crystal  system  functional  shortest non-bonded adsorbate Ge to surface S distance [Å]  largest change in germanium-hydrogen bond length on adsorption [Å]
GeH4/freestanding 1L-MoS2 with V_S in the top S plane at a concentration of 1 per 16 sites of that plane  undissociated, 0.72 molecules/nm²  r2SCAN+rVV10  3.90  0.003